With DFT-r2SCAN, we obtain for Mg2HgZn2Se5 (space group I-4m2) a rigidity modulus of 20 GPa and an E of 54 GPa.